DFT results

When TaWNb4 (No. 65) is calculated with PET-OMat-S (machine-learned potential) (remark: without LO-TO splitting), the highest Γ-point phonon frequency is 194 cm^-1.

We ran r²SCAN on Ga2AlNAs2 (I-4m2) (remark: without LO-TO splitting) and found that its highest Γ-point phonon frequency is 473 cm^-1.